Calculations on hexagonal GeO$_{2}$ with PBE0 yield a calculated band gap of 6.2 eV. Measurements on it find a band gap of 6.6 eV (hexagonal, quartz type).

Calculations on the (010) surface plane of barium selenide (BaSe$_{2}$) in C2/c, no. 15 (7.2-Å-thick slab) with GGA-PBE yield a calculated band gap of 0.8 eV.

Calculations on the (10$\bar{1}$0) surface plane of vanadium nitride (VN) in P6$_{3}$/mmc, no. 194 (9.5-Å-thick slab) with r²SCAN yield a calculated band gap of 0.0 eV. Experimentally, bulk VN (NaCl type, Fm-3m) has a band gap of 0 eV (a metal, no gap).

Calculations on MoW$_{3}$Ge$_{4}$Si$_{4}$ in I4mm, no. 107 with GGA-PBEsol yield a calculated band gap of 0.0 eV.